Simulation summary

MgZnO2 (space group C2/m), -3.6% uniaxial strain along [100] | MACE-MPA-0 (machine-learned potential) | energy relative to the unstrained cell: 10.19 meV/atom | uniaxial stress, positive in tension: -8.993 GPa
GaAl2Sb3 (space group No. 156), -1.2% [0001] uniaxial strain | DFT (PBE) | energy relative to the unstrained cell: 1.248 meV/atom | uniaxial stress, positive in tension: -1.071 GPa
NaLiNb2O6 (space group R3), -0.8% biaxial strain in the (0001) plane | PET-OMAD-S+D3(BJ) (machine-learned potential) | energy relative to the unstrained cell: 1.521 meV/atom | mean in-plane stress, positive in tension: -2.621 GPa
GeSi2O6 (space group No. 21), ε_biax = -2.25% in the (001) plane | DFT (PBEsol) | energy relative to the unstrained cell: 5.591 meV/atom | mean in-plane stress, positive in tension: -2.580 GPa
cubic aluminum arsenide, +3% [001] uniaxial strain | PET-MAD-S 1.6 (machine-learned potential) | energy relative to the unstrained cell: 4.810 meV/atom | uniaxial stress, positive in tension: 2.280 GPa
Cd2SnZnO4 (space group No. 6), ε_biax = -2.4% in the (001) plane | MACE-MPA-0+D3(BJ) (machine-learned potential) | energy relative to the unstrained cell: 5.933 meV/atom | mean in-plane stress, positive in tension: -2.580 GPa
GeSi2 (space group I-4m2), -2% uniaxial strain along [001] | DFT (PBEsol) | energy relative to the unstrained cell: 2.856 meV/atom | uniaxial stress, positive in tension: -2.121 GPa
ZrPtS4 (space group P2/m), -3% biaxial strain in the (100) plane, other dimensions held | DFT-LDA | energy relative to the unstrained cell: 20.22 meV/atom | mean in-plane stress, positive in tension: -6.130 GPa
BC2N (space group P2221), +2% uniaxial strain along [001], other dimensions held | DFT-LDA | energy relative to the unstrained cell: 5.813 meV/atom | uniaxial stress, positive in tension: 17.85 GPa
In5GaSe6, two-dimensional structure, ε_biax = +0.75% in plane | r2SCAN meta-GGA | energy relative to the unstrained cell: 0.856 meV/atom | mean in-plane stress, positive in tension: 0.574 N/m
Ge5Si (space group Imm2), -0.75% biaxial strain in the (001) plane | DFT (PBEsol) | energy relative to the unstrained cell: 1.074 meV/atom | mean in-plane stress, positive in tension: -1.041 GPa
Ni2AuIn3 (space group No. 65), -1% [010] uniaxial strain | PET-OMat-S (machine-learned potential) | energy relative to the unstrained cell: 0.588 meV/atom | uniaxial stress, positive in tension: -0.953 GPa